Calculated properties

We ran r2SCAN, against HSE06's band edges on gallium substituting for germanium in KSr2Y2Ge2O8(AsO4) (space group I4_1/acd) and found that its EA − EV is 1.86 eV and its ionisation energy of the defect's deepest level with respect to the closer band edge is 1.86 eV. We ran r2SCAN+rVV10, against HSE06's band edges on Sn on Sb's site in CsSbSe2 (space group P-1) and found that its EA − EV is 1.07 eV and its ionisation energy of the defect's deepest level with respect to the closer band edge is 1.07 eV.